Computed values

Crystal; Symmetry; System; Functional; Electron affinity [eV]
(11-20) hexagonal lithium sulphide surface; P6_3/mmc; 5.8 Å film; LAK; 1.98
LaBiO3; R-3; (0001) surface, 9.9 Å film; SCAN; 0.58
(110) tetragonal germanium ditelluride surface; I-42d; 10.3 Å film; HSE12; 4.57
monoclinic mercury zinc telluride (HgZn2Te3); Cc; (010) surface plane, 13.2 Å film; GGA-PBEsol; 3.95